Simulation summary

DFT-PBE predicts that monoclinic InGaAl₂PN₃ in Pm, monoclinic has a ΔE_mix vs. Pm InGaAl₂N₄ and Pm InGaAl₂P₄ of 219.1 meV per atom.